{"formula": "antiperovskite Mg3AsN", "xc": "r2SCAN+rVV10", "shear modulus G [GPa]": 82, "elastic modulus (E) [GPa]": 192}